Computed values

## Au₂Cu₂Mo [P-3m1]
LAK results
electronic density of states near the Fermi level (within about 0.2 eV): 0.480 states/eV per atom